Computed values

h-boron nitride, B vacancy next to a N antisite on the B site (VB–NB), at the measured lattice, charge 0, spin 1/2, about Cs symmetry, nucleus: B with 3 N at 1.39 to 1.49 Å, 1.39 Å from the atom with the most spin; PBEsol on HSE06 geometries; a_iso(¹¹B) 11.0 MHz; ¹¹B anisotropic hyperfine constant b (A∥ = a + 2b) 5.44 MHz; C_Q(¹¹B) 3.12 MHz; site spin magnetisation (Voronoi-cell integration) 0.016 electrons